Computed values

transition-state theory on r2SCAN+rVV10 predicts that tetrakis(tert-butoxo)hafnium adsorbed on a full inhibitor layer of butanal (bound by butanal → C4H8O*; 0.9 per nm²) on a-Si$_3$N$_4$ surface bearing 4.3 NH$_2$ groups and 4.3 NH groups per nm² (lateral cell area: 1.16 nm²) (remark: not checked against measurements; crowded by its periodic images; one patch of a glass that a learned potential made; the slab has a lower form; with estimated vibrations) has a Arrhenius activation energy of molecular desorption (250 °C) of 1.31 eV, a log10 of the prefactor of molecular desorption in s⁻¹ (250 °C) of 20.8, a log10 of the rate constant of molecular desorption in s⁻¹ (150 °C) of 5.2, a log10 of the rate constant of molecular desorption in s⁻¹ (250 °C) of 8.2 and a log10 of the rate constant of molecular desorption in s⁻¹ (350 °C) of 10.2.

transition-state theory on optB88-vdW//r2SCAN+rVV10 predicts that dimethylbis(methylcyclopentadienyl)hafnium adsorbed on a full inhibitor layer of bis(dimethylamino)dimethylsilane (bound by SiMe2(NMe2)2 + H* → SiC4H12N* + C2H7N; 2.1 per nm²) on amorphous SiO$_2$ with 4.1 OH/nm² (lateral cell area: 1.45 nm²) (remark: not checked against measurements; one patch of a glass that a learned potential made; the slab has a lower form; with estimated vibrations) has a Arrhenius activation energy of molecular desorption (250 °C) of 1.10 eV, a log10 of the rate constant of molecular desorption in s⁻¹ (150 °C) of 5.2, a log10 of the rate constant of molecular desorption in s⁻¹ (250 °C) of 7.8 and a log10 of the rate constant of molecular desorption in s⁻¹ (350 °C) of 9.4.

transition-state theory on optB88-vdW//r2SCAN+rVV10 gives bis(tert-butylimido)bis(dimethylamido)molybdenum adsorbed on a full inhibitor layer of trimethoxy(propyl)silane (bound by Si(nPr)(OMe)3 → SiC5H13O2* + CH2O* + ½ H2; 2.0 per nm²), less one molecule per cell, on Mo (110), bare (lateral cell area: 1.54 nm²) (remark: not checked against measurements; it binds more strongly between the inhibitors; rates may be too high at low temperature; with estimated vibrations) a Arrhenius activation energy of molecular desorption (250 °C) of 1.33 eV, a log10 of the rate constant of molecular desorption in s⁻¹ (150 °C) of 3.8, a log10 of the rate constant of molecular desorption in s⁻¹ (250 °C) of 6.9 and a log10 of the rate constant of molecular desorption in s⁻¹ (350 °C) of 8.9.

transition-state theory on optB88-vdW//r2SCAN+rVV10 gives MoCl5 adsorbed on a full inhibitor layer of HCOOH (bound by HCOOH → CHO2* + ½ H2; 7.4 per nm²), less one molecule per cell, on bare W(110) (1.48 nm² cell) (remark: not checked against measurements; with estimated vibrations) a Arrhenius activation energy of molecular desorption (400 °C) of 1.89 eV, a log10 of the rate constant of molecular desorption in s⁻¹ (250 °C) of 0.4, a log10 of the rate constant of molecular desorption in s⁻¹ (400 °C) of 4.5 and a log10 of the rate constant of molecular desorption in s⁻¹ (550 °C) of 7.1.